DFT results

We ran HSE06 on O vacancy with added Cl near the amorphous Al2O3/amorphous InGaZnO4 interface (at a depth of 5.1 Å in amorphous Al2O3 from interface 1) (remark: one site in one model; not checked against measurements) and found that its binding energy with respect to atomic Cl (positive = exothermic binding), q = +1 → +1 is 3.92 eV.
We ran PBE0-D3(BJ)//ωB97X-D3(BJ) on the gas-phase ion-pair formation e⁻ + NHCl2 → NHCl⁺ + Cl⁻ + e⁻ (remark: not checked against measurements; a ground state's spin is unsure) and found that its thermochemical threshold at 0 K is 8.83 eV.
We ran r²SCAN on an O atom (bonded to 1 In, 1 Ga and 1 Zn; to 2 In and 1 Ga without the defect; 2.34 Å from the defect) at an O vacancy (charge +2; the missing O was bonded to 2 Ga and 2 Zn; nearest metals Zn at 1.8 Å, Zn at 2.5 Å, Ga at 2.5 Å, Ga at 2.6 Å and Zn at 3.5 Å) in low-density amorphous InGaZnO4 (5.24 g/cm³) (remark: such values missed their lab check; a learned potential made the glass; includes a lasting rearrangement of the glass) and found that its oxygen-17 quadrupolar coupling C_Q is 5.83 MHz and its quadrupole asymmetry parameter η is 0.09.
When H2 adsorbed on amorphous SiO2 with 4.1 OH per nm², carrying the product of O-H* + Mo(C6H6)2 → O-Mo(C6H6)(C6H6·H)* (1.45 nm² surface unit cell) is calculated with ωB97M-V//r²SCAN+rVV10 (remark: not checked against measurements; one patch of a glass that a learned potential made; the precursor's own reaction is doubtful; the slab has a lower form), the E_ads of the molecule (negative = bound) is -0.11 eV.
When interstitial H in C (Fd-3m) (charge -1, no free-carrier scattering, 1e20 defects/cm³) is calculated with r²SCAN + T-matrix and Boltzmann transport (remark: this method missed its lab check on dopants that give free carriers), the average rate of phonon scattering by defects at 4 THz is 0.15 ns⁻¹, the average rate of phonon scattering by defects at 6 THz is 0.81 ns⁻¹, the average rate of phonon scattering by defects at 8 THz is 3.0 ns⁻¹, the average rate of phonon scattering by defects at 12 THz is 24 ns⁻¹, the average rate of phonon scattering by defects at 16 THz is 84 ns⁻¹ and the average rate of phonon scattering by defects at 24 THz is 57 ns⁻¹.
When the gas-phase reaction RuCp(allyl)(CO) + NH3 → RuCp(NH2)(CO) + propene is calculated with ωB97M-V//PBE0-D3(BJ) (remark: not checked against measurements), the ΔH_rxn at 298 K is 93.7 kJ/mol, the Gibbs free energy of reaction at 298 K and 1 bar is 80 kJ/mol, the Gibbs free energy of reaction at 500 K and 1 bar is 71 kJ/mol and the Gibbs free energy of reaction at 700 K and 1 bar is 63 kJ/mol.
When the reaction [Zn(H2O)6]²⁺(aq) + F⁻(aq) ⇌ [ZnF(H2O)5]⁺(aq) + H2O is calculated with r²SCAN-D4/SMD//B3LYP-D4 with 12 explicit outer waters (remark: the same calculation in ωB97M-V/SMD missed its lab check; the method's mean absolute error on like measurements is 1.9 log units), the common logarithm of the equilibrium binding constant at 25 °C is 2.5.
We ran r²SCAN+rVV10 on a 2-atom Zn cluster on Ru(0001) (lowest form found, unreacted with the surface) (remark: this method missed its lab check; the program warned about an electronic state) and found that its binding energy per atom relative to isolated adatoms (positive = bound) is 0.01 eV, its reaction energy for cluster(N) → cluster(N−1) + isolated adatom, all adsorbed is 0.02 eV, its E_f/atom, referenced to the bulk metal is -0.39 eV and its per-atom atomisation energy of the adsorbed cluster into gas-phase atoms, leaving the clean slab is 2.08 eV.
When the reaction CH2FCH2F(g) + e⁻ → CH2FCH2⁻(g, weakly bound fragment complex) + F(g) (parent molecule: 1,2-difluoroethane) is calculated with CCSD(T)//ωB97X-D3(BJ) (remark: not checked against measurements), the thermochemical threshold at 0 K is 2.87 eV.
When the step with initial state CO* and final state C* + O* on Mo (321) is calculated with rev-vdW-DF2 (remark: this method missed its lab check), the activation barrier relative to the adsorbed reactant is 0.55 eV and the energy of the activated complex relative to the reactant in the gas phase is -1.68 eV.
We ran PBE0-D3(BJ)//ωB97X-D3(BJ) on the gas-phase ion-pair formation e⁻ + tfac → CH3C(O)CHCCF3⁺ (as loosely held pieces) + O⁻ + e⁻ (parent molecule: the neutral radical of the trifluoroacetylacetonato ligand) (remark: not checked against measurements) and found that its thermochemical threshold at 0 K is 12.00 eV.
When wurtzite GaN containing 8.33 at.% scandium relative to total cations (single-domain (0001) epitaxial film, +1% biaxial strain, alloy modeled by one Ga44Sc4N48 SQS) is calculated with r²SCAN+rVV10 (remark: this method missed its lab check), the effective piezoelectric coefficient d33,f of a clamped film along the film normal is 3.51 pm/V.
We ran HSE06 on r²SCAN+rVV10 geometries on a polar o-phase (Pca21) Hf0.5Zr0.5O2 (011) film with 6 layers of metal ions and vacuum on both sides (polarization along the c axis, alternating Hf/Zr layers, bare surfaces) (remark: not checked against measurements; it may have no barrier to the lower form; only metastable; the k-mesh can miss a band edge) and found that its ionization potential of the positively poled surface is 6.31 eV, its IP (P⁻ surface) is 7.07 eV, its depth of the conduction band minimum below the vacuum level of the positive polar face is 1.89 eV, its electron affinity E_vac − EC on the side with negative bound polarization charge is 2.64 eV and its calculated energy band gap (counting any surface states) is 4.43 eV.
When the first-order saddle point on the gas-phase protolysis pathway from TaCl5 + H2O2 to Ta(OOH)Cl4 + HCl (via the spin-singlet route) is calculated with ωB97X-D3(BJ), the bond-breaking Ta···Cl distance is 2.69 Å, the MBO of the breaking Ta–Cl bond is 0.48, the bond-breaking H···O distance is 1.40 Å, the MBO of the breaking H–O bond is 0.23, the length of the developing tantalum–oxygen bond is 2.04 Å and the MBO of the forming Ta–O bond is 0.84.
When a cluster of 4 Ni atoms on the bare AlN(10-10) surface (lowest-energy isomer identified, without surface reaction) is calculated with rev-vdW-DF2 (remark: the same calculation in r2SCAN+rVV10 missed its lab check), the binding energy per atom relative to isolated adatoms (positive = bound) is 0.85 eV, the reaction energy for cluster(N) → cluster(N−1) + isolated adatom, all adsorbed is 0.97 eV, the E_f/atom, referenced to the bulk metal is 1.17 eV and the dissociation energy into adsorbed 2-atom and 2-atom clusters is 0.82 eV.
When an O atom (bonded to 1 Ga and 3 Zn; to 1 Ga and 2 Zn without the defect; 3.54 Å from the defect) at interstitial H (charge -1; as a hydroxyl; nearest metals Ga at 2.4 Å, Zn at 2.5 Å, Zn at 2.5 Å, Zn at 2.6 Å and Zn at 3.0 Å) in Ga-Zn-O in the amorphous phase (Ga:Zn at. ratio 1:5) is calculated with r²SCAN (remark: not checked against measurements; a learned potential made the glass; it may ionize in a larger cell; metals trap two of the electrons, and in HSE06 such forms are almost never as stable as charge +1; includes a lasting rearrangement of the glass; without the cell's charged background, about 0.2 eV higher per unit of positive charge; with the core hole its sign may differ), the O 1s binding energy shift in the initial-state approximation, relative to the O mean in the pristine film is 0.28 eV and the change in the atom's initial-state O 1s binding energy on introducing the defect is 0.50 eV.
We ran PBEsol on a 3-atom platinum cluster on the bare (001) face of β-Mo2N (adsorbed without reacting with the surface) (remark: the same calculation in r2SCAN+rVV10 missed its lab check; rests on an intact structure that is metastable against reacting with the surface; the flat form isn't level) and found that its energy of the heaped or upright form less the flat-lying form is 1.92 eV.
We ran r²SCAN+rVV10 on antipolar orthorhombic (Pbca) HfO2 doped with 3.12 cat.% Be, charge-compensated by oxygen vacancies on 1.56% of the O sites (relaxed lattice parameters and positions (zero stress), one Hf31BeO63 SQS, no configurational averaging) and found that its average volume per cation is 32.85 Å³.
We ran LC-ωPBE-D3(BJ)/SMD//B3LYP-D4 on In silicate In-O bond cleavage by HF (In(OH)2(H2O)-OSi(OH)3 cluster, water as solvent) (pathway with the entering group first bound to the metal, at 1 M etchant with 3 more explicit waters) (remark: this method missed its lab check; includes the metal's uptake of water; the metal may hold too few waters; forms with a further bridge, which can be much lower, were left out) and found that its relative Gibbs energy of the post-reaction complex (25 °C, separated reactants as zero) is -32.6 kJ/mol.
When indium on the aluminum site in alpha-Al2O3 (No. 167) (charge -1, spin 1/2, about C3 symmetry, nucleus: O with 4 Al at 1.80 to 2.03 Å, 4.23 Å from the atom with the most spin, mean of 3 alike) is calculated with HSE06 (remark: this charge is never the stable one; the sign means little, as η is near 1), the ¹⁷O NQCC is -2.27 MHz and the η is 0.90.
When interstitially incorporated Na in H-containing amorphous SiBCN (8% H) (defect charge +1, ensemble average over cells) is calculated with r²SCAN (remark: the glass is a bond-switching model), the Na Bader charge, transition-state configuration of migration is 0.92 e, the total magnetisation at the diffusion saddle point is 0 μB, the distance between Na and the closest neighboring atom in the activated state of migration is 2.45 Å and the network deformation energy of the glass in the activated state of the diffusion hop is -0.18 eV.
We ran PBE0-D3(BJ)//ωB97X-D3(BJ) on dissociative electron ionisation of an isolated YCl3(CO) molecule giving neutral YCl2(CO), Cl⁺ and 2 outgoing electrons (remark: not checked against measurements) and found that its thermochemical threshold at 0 K is 17.83 eV.
When N on O's site in amorphous In-Ga-Zn oxide (In:Ga:Zn = 3:1:1) (at an O site originally bonded to Ga at 1.83 Å, In at 2.07 Å, In at 2.20 Å, Fermi level at the conduction band minimum, against ½N2 and ½O2) is calculated with HISS (remark: a learned potential made the glass; not checked against measurements, and a related check on crystals missed; a single hole may be bound too weakly; one site in one model), the defect formation energy, q = 0 is 4.49 eV.
When Hf0.75Zr0.25O2 in the polar orthorhombic phase (space group Pca2_1, No. 29) with uncompensated V_O on 4.69% of O sites (relaxed lattice parameters and positions (zero stress), one Hf24Zr8O61 SQS, no configurational averaging) is calculated with r²SCAN+rVV10 (remark: not checked against measurements), the εr^S (static, mean) is 22.8, the direction-averaged optical permittivity is 5.52, the static dielectric constant for E ∥ a (long axis), clamped cell is 19.8, the static relative permittivity εr along the b axis at constant strain is 24.3 and the clamped static relative permittivity along the polar axis c is 24.3.